Task: estimate the PBEsol result for CoNiCu (C2) (-4.5% biaxial strain in the (010) plane).
Answer: distance from Co to its farthest first-shell neighbor 2.638 Å and ε_⊥ (normal to the (010) plane) 4.853 %

Q: What does PBE give for RbCuAlN2 (P-4m2) (+0.5% biaxial strain in the (001) plane) (remark: doubtful)?
A: The average in-plane stress (tensile positive) is 0.697 GPa.

Q: What does PET-OMat-S (machine-learned potential) give for HfTaNb2N4 (C2/m) (+2% uniaxial strain along [100])?
A: The strain energy is 2.970 meV atom⁻¹ and the uniaxial stress σ (positive in tension) is 4.207 GPa.

Task: estimate the r2SCAN result for cesium hexabromoselenate (Cs2SeBr6) (Fm-3m).
Answer: G_H 6.78 GPa, Hill-averaged Young's modulus 17.04 GPa, elastic stiffness constant C11 18.32 GPa, elastic stiffness constant C12 8.34 GPa and elastic stiffness constant C44 8.32 GPa